DFT results

r²SCAN predicts that orthorhombic AcNi4In in Cmmm, #65 has a ρ_calc of 9.71 g/cm^3, an E_coh of 4.29 eV atom⁻¹ and a density of states at the Fermi energy of 0.428 per eV per atom. r²SCAN+D4 gives ThTeClF in P21/m a ρ_calc of 7.08 g/cm^3. r²SCAN gives GdNi5 in P6/mmm a ρ_calc of 9.35 g/cm^3, a ΔE vs. competing phases of -37 meV atom⁻¹, an E_coh of 4.82 eV atom⁻¹ and a density of states at the Fermi energy of 0.71 per eV per atom. Experimentally, GdNi5 (P6/mmm) has a density of 9.07 g/cm³ (CaCu5 type, X-ray density from lattice constants). r²SCAN predicts that Ag3HgZn in P3m1 has a ρ_calc of 11.00 g/cm^3, a ΔE vs. competing phases of 78 meV atom⁻¹, an E_coh of 2.05 eV atom⁻¹ and a density of states at the Fermi energy of 0.28 per eV per atom.